| Formula | Space group | System | Method | Remark | Result |
|---|---|---|---|---|---|
| Sc8C4N | R-3m | - | r²SCAN | - | a-axis length 6.629 Å; lattice parameter c 16.22 Å |
| Pm2O3 | P-3m1 | neutral Pm interstitial, 30-atom cell | DD-RSH-CAM | doubtful; 4f moments left out | total spin moment per cell 0.500 μB; highest spin moment of any atom 0.099 μB |